RPBE//rev-vdW-DF2 run on reaction W((CH3)3CN)* + O* → W(CH3C(CH2)(CH3)N)* + OH* on W(110) (remark: this method puts whole depositions too far uphill; a bond is so stretched that an adsorbate may be little more than its pieces; a ligand is bound by another atom than usual) finished: reaction energy (each species adsorbed separately) = 1.13 eV